Computed values

When a sheet of BiSbSeTe2 (R3m) (1 layer) is calculated with r2SCAN+D3(BJ), the formation energy is -0.21 eV per atom.

We ran DFT (PBE) on Mo2Fe (#69) and found that its formation energy is 0.07 eV per atom.

We ran PBEsol+D3(BJ) on A-lanthana (remark: doubtful: it includes the strain energy of another functional's geometry) and found that its formation energy is -3.51 eV per atom. Experimentally, it has a formation enthalpy of -1797 kJ/mol.

We ran DFT (r2SCAN) on Cd3ZnTe3Se (#38) and found that its formation energy is -0.60 eV per atom.

We ran DFT-LDA on α-ZrSi (Pnma) (remark: doubtful: it includes the strain energy of another functional's geometry) and found that its formation energy is -1.02 eV per atom. Measurements on ZrSi (Pnma) find a formation enthalpy of -37 kcal/mol (FeB type, 298 K).

When Bi2Te2Se (R-3m) is calculated with SCAN (remark: doubtful: it includes the strain energy of another functional's geometry), the formation energy is -0.22 eV per atom. Measurements on it find a formation enthalpy of -112 kJ/mol.

We ran PET-OMat-S (machine-learned potential) on WMo (Imma) and found that its formation energy is -0.01 eV per atom.

We ran DFT (PBE) on BaPbRuSnO6 (#82) and found that its formation energy is -1.52 eV per atom.

When chalcopyrite silver thiogallate is calculated with rSCAN (remark: doubtful: it includes the strain energy of another functional's geometry), the formation energy is -0.64 eV per atom. As measured, it has a formation enthalpy of -302.8 kJ/mol (298 K, EMF).

When Ga3Te2Se (#12) is calculated with revPBE+D3(BJ) (remark: doubtful: it includes the strain energy of another functional's geometry), the formation energy is -0.36 eV per atom.

When In2Ga2PSb3 (#5) is calculated with revPBE (remark: doubtful: it includes the strain energy of another functional's geometry), the formation energy is -0.17 eV per atom.

When HfSn2GeO8 (#47) is calculated with DFT (r2SCAN) (remark: doubtful: it includes the strain energy of another functional's geometry), the formation energy is -2.35 eV per atom.